Computed values

HSE06, with the vacuum from r2SCAN predicts that the (100) surface of WSeBr in F-43m has a HSE06 ionization potential of 5.28 eV and a HSE06 electron affinity of 3.48 eV.
HSE06, with the vacuum from r2SCAN+rVV10 predicts that a (010) slab of indium orthoarsenate (InAsO4) in P2/c has a HSE06 ionization potential of 9.74 eV and a HSE06 electron affinity of 6.57 eV.
In the lab, GaP (F-43m) shows an ionisation energy of 5.83 eV (photothreshold) and an electron affinity of 4 eV (300 K). HSE06, with the vacuum from r2SCAN+rVV10 gives a (210) slab of zinc blende gallium monophosphide a HSE06 ionization potential of 5.84 eV and a HSE06 electron affinity of 3.59 eV.
HSE06, with the vacuum from r2SCAN+rVV10 predicts that a (10-1) slab of In2AlTeI3 in P2_1 has a HSE06 ionization potential of 4.98 eV and a HSE06 electron affinity of 3.21 eV.